Calculated properties

At the DFT-PBEsol level, Au2SrEuAs2 in P-3m1 shows an E_f of -0.94 eV atom⁻¹. At the SCAN level, SnGe3TeSe2S in Pm (periodic 1/1 multilayer) shows a harmonic mean of the directional hole effective masses of 0.370 m_e. At the DFT-r2SCAN level, GaScCu2O4 in P-3m1 (periodic 1/1 multilayer) shows a CBM effective mass of 0.49 m_e. According to DFT-PBEsol, WMoTi2C2 in P3m1 (periodic 1/1 multilayer) has a DOS near E_F (about ±0.4 eV) of 0.535 states/eV per atom. According to PBE+D3, a sheet of CdCl2 has an ionization potential (IP) of 8.01 eV. According to DFT-PBE, Ru4NbTaTi2 in P4/mmm (periodic 1/1 multilayer) has a volume per atom of 15.3 Å³/atom. According to rSCAN, a sheet of WSeTe (remark: doubtful) has an EA of 3.94 eV. At the DFT (LDA) level, Cu4NbTaTi2 in P4/mmm shows a calculated bandgap energy of 0.00 eV.